chalcopyrite CuBS2 (temperature: 300) was studied in Boltzmann equation in PET-MAD, on a structure that the potential relaxed and DFT didn't, where its off-diagonal fraction κOD/κL at 300 K (phonon Boltzmann transport, MLFF) equals 2.47 %, its relative contribution of four-phonon processes to the scattering of heat-carrying modes at 300 K, from the Boltzmann transport equation with a machine-learned potential equals 11.9 %, its mean free path above which phonons carry half of the heat at 300 K (Boltzmann transport, machine-learned potential) equals 162.5 nm, its a-axis lattice thermal conductivity at 300 K (BTE, machine-learned potential) equals 9.68 W/m-K, its phononic thermal conductivity κph parallel to the crystallographic b axis at 300 K from the BTE with a machine learning potential (MLP) equals 9.68 W/m-K and its c-axis lattice thermal conductivity at 300 K from the Boltzmann transport equation with a machine-learned potential equals 11.38 W/m-K.
Within r2SCAN, DyRu2Si2 (space group I4/mmm) is found to have a ΔHf of -1.0 eV/atom.
Within Boltzmann equation in r²SCAN, CuGeAsTe (space group R3m) (remark: without scattering by electrons; metallic, and in good metals electrons carry most of the heat; the lattice part leaves out scattering by electrons, so may be too high) is found to have a r²SCAN Wiedemann-Franz electronic thermal conductivity κel at 300 K of 15.00 W/m-K, an anisotropy factor κ_lat(max)/κ_lat(min) at T = 300 K from the BTE with the r2SCAN meta-GGA of 1.05, a smallest principal value of the lattice thermal conductivity tensor at 300 K calculated with the r²SCAN functional of 12.3 W/m-K and a κl,avg (300 K, phonon BTE, r2SCAN) of 12.74 W/m-K.
The (021) surface of HfZnAl2 (space group Cmcm) was studied in r2SCAN, where its surface formation energy equals 1.4 J m⁻².
The (30-1) surface of LaSc3S6 (space group P21/m) was studied in r²SCAN+rVV10, where its ionisation energy equals 6.3 eV.
Within MPB, on r²SCAN+rVV10 with the gap of HSE06, Mo2SeS3 (space group P3m1) (remark: the shortest wavelength that was tried) is found to have a short-wavelength limit of anomalous group-velocity dispersion in a waveguide of 1177 nm.
Within r²SCAN+rVV10, Ag2GeTe2S (space group Cmc21) is found to have a K0 of 49 GPa.
Mg2GaSbN4 (space group Pmn21) was studied in HSE06, where its lattice thermal conductivity along the a axis at 300 K from the Boltzmann transport equation with HSE06 equals 76.90 W/m-K, its κ_lat along the b axis at 300 K from the phonon Boltzmann equation in HSE06 equals 50.33 W/m-K, its κL,c (300 K, BTE, HSE06) equals 63.06 W/m-K, its phonon MFP at 50% of cumulative κL at 300 K from the HSE06 Boltzmann transport equation equals 337.8 nm, its directionally averaged lattice thermal conductivity κL of the isotopically pure crystal at 300 K from the HSE06 phonon BTE equals 66.44 W/m-K and its relative weight of four-phonon processes in the scattering of heat-conducting phonons at 300 K with the HSE06 hybrid functional equals 2.43 %.
The (001) surface of Zn5Al2S8 (space group I-4m2) was studied in r²SCAN+rVV10, where its surface formation energy equals 0.8 J m⁻².
Within r²SCAN with the coupling to phonons, Ru2GeP (space group P21/c) is found to have a Sommerfeld coefficient γ (r2SCAN, SOC-corrected where applicable) of 2.94 mJ/(mol K²).
Within the Bethe-Salpeter equation for an X-ray absorption spectrum (on r²SCAN's bands), Cs3Cd2F7 (space group I4/mmm) (remark: at one of F's 3 sites) is found to have a BSE-calculated cross-section σ at the first peak of the fluorine K-edge NEXAFS spectrum of 1.29 Mb.
ErBiO3 (space group Pnma) was studied in HSE06 (remark: 4f levels left out), where its computed Eg (direct) equals 3.96 eV.